Calculated properties

At the r²SCAN level, rhombohedral In3S4 (indium sulfide) (R-3m, rhombohedral) shows a G of 16 GPa and a tensile modulus of 41 GPa.

According to rev-vdW-DF2, trigonal Bi2AsTe2SI3 (P3m1, trigonal) has a net spin moment of 0.00 μB per atom.

At the r2SCAN+rVV10 level, tetragonal Cs2PbCl2F2 (I4/mmm, tetragonal) shows a formation enthalpy of -2.42 eV per atom.

At the r2SCAN+U level, ZnFeO2 (Pmc21) shows a density ρ of 5.22 g/cm^3 and a formation energy with respect to competing phases of 44 meV atom⁻¹.

According to r²SCAN, the (010) surface of ErWB4 (Pbam) has a γ_surf of 2.86 J m-2.

At the r²SCAN level, hexagonal Na3Li3ZnO4 (sodium lithium zinc oxide) (P6_3mc, hexagonal) shows a density ρ of 3.09 g/cm^3, a formation energy with respect to competing phases of 94 meV atom⁻¹ and a cohesive energy (E_coh) of 3.50 eV per atom.

According to linear response in r2SCAN, LiPdH (P4/mmm) has an electron-phonon coupling constant of 0.39.

According to r²SCAN, Mo4TcGeB2 (I4/mcm) has a volume per atom of 12.7 Å3/atom.